Compound  Space group  Case  Theory  V/N [A^3/atom]
ruthenium(VIII) oxide (RuO4)  C2/c, monoclinic  at 1.5 gigapascals  r2SCAN+D3(BJ)  13.7